Calculated properties

V_O in amorphous Ga-Zn-O (Ga:Zn = 5:1 at. ratio), average over samples by r2SCAN meta-GGA (remark: a learned potential made the glass; not checked against measurements) => long-range migration barrier from the deepest site (charge +2) 1.63 eV
a-InGaZnO$_4$ (cooling rate 3 K/ps), O atom (bonded to 1 In, 2 Ga and 1 Zn; 2.77 Å from the defect) at an O vacancy holding one H (charge -1; as H on metal; the missing O was bonded to 3 In; nearest metals In at 1.6 Å, In at 2.1 Å, In at 2.2 Å, Ga at 2.9 Å and Ga at 3.5 Å) by r2SCAN meta-GGA (remark: not checked against measurements; a learned potential made the glass; metals trap two of the electrons, and in HSE06 such forms are almost never as stable as charge +1; without the cell's charged background, about 0.2 eV higher per unit of positive charge; with the core hole its sign may differ) => initial-state O 1s binding-energy shift (relative to its element's mean in the defect-free film) -0.45 eV, initial-state O 1s binding-energy shift (relative to the same atom without the defect) -0.10 eV
the gas-phase dissociative ionization e⁻ + SiH2(iPr) → SiH2⁺ + iPr + 2 e⁻ by ωB97M-V//ωB97X-D3(BJ) (remark: not checked against measurements) => thermochemical threshold energy at 0 K 11.36 eV
gaseous AsMe2(NHtBu) by PBE0-D3(BJ) => shortest As-C distance (centre to ligand) 1.955 Å, longest As-C distance (centre to ligand) 1.969 Å, As-N distance (centre to ligand) 1.857 Å, intrinsic atomic orbital charge on the central As 0.68 e, Bader charge on the central As 1.11 e